Calculations on Ce2HfO6 in Immm (+2% uniaxial strain along [100]) with PBEsol yield a lattice constant a of 3.819 Å, a cell parameter along the b axis of 5.264 Å, a length of lattice vector c of 11.02 Å, a mass density of 8.314 g/cm^3, an average nearest-neighbor distance ⟨dNN⟩ of 2.220 Å and a shortest center-to-vertex distance in the O coordination polyhedron of 2.170 Å.